Computed values

Task: estimate the rev-vdW-DF2 result for the bilayer of one H-WTe2 layer on one polar α-In2Se3-type Ga2S3 layer (1×1 on 1×1 cells, the polar layer strained to fit, the polar layer's dipole towards H-WTe2, which lies on its fourfold side) (remark: not checked against measurements; sensitive to the choice of valence shells).
Answer: Eb 19.66 meV/Å² and interlayer spacing d (between the facing atomic planes) 3.290 Å